DFT results

* TaMoCN (R3m), on the lattice of TaNbCN: r2SCAN meta-GGA mean nearest-neighbor separation 2.146 Å, average distance from the Mo site to its 6 nearest neighbors 2.273 Å
* SrYSi (P4/nmm, #129), in the SrYGa lattice: GGA-PBEsol mean nearest-neighbor separation 3.031 Å, average distance from the Si site to its 5 nearest neighbors 2.993 Å
* AlGa2PSb2 (I-4m2, #119), in the AlGa2PAs2 lattice: r2SCAN meta-GGA mean nearest-neighbor separation 2.396 Å, average distance from the Sb site to its 4 nearest neighbors 2.490 Å
* Zr2Si (I4/mcm), on the lattice of Zr2Ge: r2SCAN meta-GGA mean nearest-neighbor separation 2.803 Å, average distance from the Si site to its 10 nearest neighbors 2.823 Å
* YSc3Al4Pb4 (Cm, #8), in the YSc3Al4Ge4 lattice: r2SCAN meta-GGA mean nearest-neighbor separation 2.766 Å, average distance from the Pb site to its 9 nearest neighbors 2.831 Å
* MgZn2S2Se (P3m1, #156), in the CdZn2S2Se lattice: r2SCAN meta-GGA mean nearest-neighbor separation 2.414 Å, average distance from the Mg site to its 4 nearest neighbors 2.463 Å
* Rb4MgP2 (R-3m, #166), in the Rb4CdP2 lattice: r2SCAN meta-GGA mean nearest-neighbor separation 2.997 Å, average distance from the Mg site to its 2 nearest neighbors 2.381 Å
* AuCd-type NbPt, shear strain of +3.6% between the [010] and [001] directions: r2SCAN meta-GGA mean nearest-neighbor separation 2.774 Å, shortest Pt nearest-neighbour distance 2.774 Å, longest Pt–X distance (X = first-shell neighbor) 2.967 Å
* CdInAlTe4 (I-4, #82), in the ZnInAlTe4 lattice: r2SCAN meta-GGA mean nearest-neighbor separation 2.670 Å, average distance from the Cd site to its 4 nearest neighbors 2.804 Å
* Y3Rh2Ag (P4/mmm, #123), in the Sc3Rh2Ag lattice: r2SCAN meta-GGA mean nearest-neighbor separation 2.820 Å, d_avg (Y site to first-shell neighbours) 2.958 Å
* Rb2In2PbSn (P4mm, #99), shear strain of +5.4% between the [001] and [110] directions: r2SCAN meta-GGA mean nearest-neighbor separation 3.262 Å, shortest Rb nearest-neighbour distance 3.684 Å, longest Rb–X distance (X = first-shell neighbor) 4.110 Å
* Mo2Ru (I4/mmm, #139), in the Ta2Ru lattice: r2SCAN meta-GGA mean nearest-neighbor separation 2.734 Å, average distance from the Mo site to its 14 nearest neighbors 2.954 Å
* AgAu (P4/nmm), on the lattice of AgIn: GGA-PBEsol (remark: doubtful) mean nearest-neighbor separation 3.007 Å
* Sb3AlAs4 (P3m1, #156), in the In3AlAs4 lattice: GGA-PBEsol mean nearest-neighbor separation 2.628 Å, average distance from the Sb site to its 4 nearest neighbors 2.709 Å
* copper(II) selenide (CuSe) (Pmmn, #59), in the CuTe lattice: r2SCAN+D3(BJ) mean nearest-neighbor separation 2.434 Å, average distance from the Se site to its 4 nearest neighbors 2.457 Å
* Ti2Ge2O7 (C2/m, #12), in the Ti2Si2O7 lattice: GGA-PBEsol mean nearest-neighbor separation 1.776 Å, average distance from the Ge site to its 4 nearest neighbors 1.739 Å
* Mg2CdO3 (P4/nmm, #129), in the Mg2ZnO3 lattice: r2SCAN meta-GGA mean nearest-neighbor separation 2.010 Å, average distance from the Cd site to its 6 nearest neighbors 2.199 Å
* Pb3Hg3SeTe5 (Pmm2), on the lattice of Cd3Hg3SeTe5: r2SCAN meta-GGA mean nearest-neighbor separation 2.767 Å, average distance from the Pb site to its 4 nearest neighbors 2.943 Å
* BeCu2GeS4 (I-42m), on the lattice of BeCu2SiS4: GGA-PBEsol mean nearest-neighbor separation 2.149 Å, average distance from the Ge site to its 4 nearest neighbors 2.246 Å
* C15 TiCo2 (Fd-3m, #227), shear strain of +3.6% between the [001] and [110] directions: r2SCAN meta-GGA mean nearest-neighbor separation 2.431 Å, shortest Co nearest-neighbour distance 2.296 Å, longest Co–X distance (X = first-shell neighbor) 2.355 Å
* MgYScNi2 (I-4m2), on the lattice of MgYScPt2: r2SCAN meta-GGA mean nearest-neighbor separation 2.696 Å, average distance from the Ni site to its 5 nearest neighbors 2.696 Å
* Cs2Cd2BrCl5 (Cm, #8), in the Cs2Pb2BrCl5 lattice: r2SCAN meta-GGA mean nearest-neighbor separation 2.874 Å, average distance from the Cd site to its 6 nearest neighbors 2.809 Å
* TiZr3SSe7 (P3m1, #156), +1% (0001) biaxial strain, out-of-plane dimension fixed: HSE06+D3 mean nearest-neighbor separation 2.637 Å, shortest Se nearest-neighbour distance 2.590 Å, longest Se–X distance (X = first-shell neighbor) 2.691 Å
* Mn4Al3Si (P4/mmm, #123), +2.25% (001) biaxial strain, out-of-plane dimension fixed: GGA-PBEsol mean nearest-neighbor separation 2.512 Å, shortest Si nearest-neighbour distance 2.412 Å, longest Si–X distance (X = first-shell neighbor) 2.412 Å